Computed values

| formula | space group | theory | result |
|---|---|---|---|
| Cl6RbTl2Y | R3, no. 146 | HSE | computed lowest direct bandgap 5.43 eV; computed fundamental gap including spin–orbit effects 4.92 eV; computed minimum direct band gap with spin-orbit coupling 5.06 eV |
| T′-CuO4Sm2 | - | r2SCAN+U | mean Bader atomic volume of samarium 14.8 Å³; mean Bader atomic volume of copper 11.7 Å³; mean Bader atomic volume of oxygen 12.6 Å³ |
| LiS3SeSn2 | R-3m, no. 166 | r²SCAN | optical reflectivity R at 450 nm 28 %; optical reflectivity R at 550 nm 25 %; optical reflectivity R at 633 nm 21 %; optical reflectivity R at 650 nm 20 % |
| Nb2OsB2 | P4/mnc | r²SCAN | absorptive part of the interband relative permittivity at 0.5 eV 97; absorptive part of the interband relative permittivity at 0.75 eV 56; absorptive part of the interband relative permittivity at 1 eV 37; absorptive part of the interband relative permittivity at 1.25 eV 30; absorptive part of the interband relative permittivity at 1.5 eV 27; absorptive part of the interband relative permittivity at 2 eV 25 |
| Ba2Ga2Ge | C2/m | r²SCAN | color coordinate L* 73; CIELAB a* -1; CIELAB b* 2; CIE 1976 a,b chroma 2 |
| CaCu4Ge2Sr | P-6m2, no. 187 | r²SCAN | average Sr Bader charge 1.37 e; average Ca Bader charge 1.41 e; average Cu Bader charge -0.37 e; average Ge Bader charge -0.65 e |
| Cd2MnSe3 | Cc, no. 9 | r2SCAN+rVV10 | magnetic moment per atom 0.00 μB per atom |
| InMgMoO4 | Imma, no. 74 | r2SCAN+U | average Mg Bader charge 1.75 e; average In Bader charge 1.93 e; average Mo Bader charge 1.91 e; average O Bader charge -1.40 e |
| Ba3PbTa2O9 | P-3m1 | r²SCAN | mean Bader atomic volume of barium 23.9 Å³; mean Bader atomic volume of lead 19.8 Å³; mean Bader atomic volume of tantalum 9.1 Å³; mean Bader atomic volume of oxygen 14.2 Å³ |
| As2Mn2Sr | I4/mmm, no. 139 | r²SCAN | m_e* (DOS) 1.3 m_e; effective density of states at the conduction band edge at room temperature 3.8e+19 cm⁻³; energy of the next same-spin conduction band above the lowest conduction band 0.43 eV; m_h 0.89 m_e; hole density-of-states effective mass 2.2 m_e; 300 K effective density of valence-band states N_V 8.1e+19 cm⁻³ |
| PSb2Ti4 | Pbam, no. 55 | r²SCAN | optical reflectivity R at 450 nm 42 %; optical reflectivity R at 550 nm 48 %; optical reflectivity R at 633 nm 49 %; optical reflectivity R at 650 nm 49 % |
| Al4LaNiPt2 | R-3m, no. 166 | r²SCAN | bulk modulus B_0 111 GPa |
| TlZn(SO4)Cl | P21/c | r²SCAN | CBM effective mass 0.90 m_e |
| La2Co14B | P42/mnm | r²SCAN | boron 2p occupation number per atom 2.8; occupied B 2p band center relative to the Fermi level -4.11 eV |
| B2GaHf2Ru5 | P4/mbm, no. 127 | r²SCAN | color coordinate L* 72; CIELAB a* 1; CIELAB b* -3; CIE 1976 a,b chroma 3 |
| Cs2F4Hg | I4/mmm, no. 139 | r²SCAN | bulk modulus B_0 34 GPa |
| YbRhIn | Pnma | r²SCAN | absorption cross section per unit volume of a small sphere in water from 400 to 700 nm 18 μm²/μm³; absorption cross section per unit volume of a small sphere in water from 700 to 1350 nm 5.4 μm²/μm³ |
| Ir5RhW2 | Amm2, no. 38 | r²SCAN | mean Bader atomic volume of tungsten 12.1 Å³; mean Bader atomic volume of rhodium 13.6 Å³; mean Bader atomic volume of iridium 15.4 Å³ |
| O3Rb2Sn | Cmcm, no. 63 | r²SCAN | convex hull distance ΔE_hull 0.0 meV per atom; cohesion energy 3.97 eV/atom; ρ 4.88 g cm⁻³; heat of formation with spin-orbit effects included -1.753 eV/atom |
| CuGa4PdSr2 | Amm2, no. 38 | r²SCAN | stiffness coefficient c44 16.8 GPa; stiffness coefficient c55 21.9 GPa; stiffness coefficient c66 48.0 GPa |
| Ba2K3NpS6 | C2/m, no. 12 | HSE | computed lowest direct bandgap 1.75 eV |
| AgAu2Sn2 | Immm, no. 71 | r²SCAN | first-neighbor distance r(Au–Sn) 2.77 angstrom; first-neighbor distance r(Ag–Au) 2.80 angstrom |
| Ca2Ge | Fm-3m | r²SCAN | ratio of bulk modulus to shear modulus 1.41; longitudinal wave velocity 5.19 km s⁻¹; S-wave velocity V_S 3.13 km s⁻¹; mean acoustic wave velocity 3.46 km s⁻¹; θ_D 329 K; minimal lattice thermal conductivity (k_min) 0.65 W/m·K |
| C8H7F3O | P212121, no. 19 | r2SCAN+rVV10 shifted to the HSE06 gap | refractive index along the a axis at 589 nm 1.64; n_b(589 nm) 1.62; n_c(589 nm) 1.73 |